Simulation summary

CsCdAs in P4/nmm, temperature: 300
functional: r2SCAN+rVV10
lattice thermal conductivity along the c axis at 300 K (BTE, r2SCAN): 0.77 W/m-K

MgCsSb in P4/nmm, #129, temperature: 300
functional: DFT (r2SCAN)
lattice thermal conductivity along the c axis at 300 K (BTE, r2SCAN): 0.80 W/m-K

SnMgK2 in P21/m, #11, temperature: 300
functional: DFT (r2SCAN)
lattice thermal conductivity along the c axis at 300 K (BTE, r2SCAN): 0.66 W/m-K

TlMgAs in P21/m, #11, temperature: 300
functional: DFT (r2SCAN)
lattice thermal conductivity along the c axis at 300 K (BTE, r2SCAN): 0.81 W/m-K

Th2CsAs2P in P-3m1, #164, temperature: 300
functional: r2SCAN+rVV10
lattice thermal conductivity along the c axis at 300 K (BTE, r2SCAN): 1.77 W/m-K

Ir2SrAs2 in P3221, #154, temperature: 300
functional: r2SCAN+rVV10
lattice thermal conductivity along the c axis at 300 K (BTE, r2SCAN): 4.13 W/m-K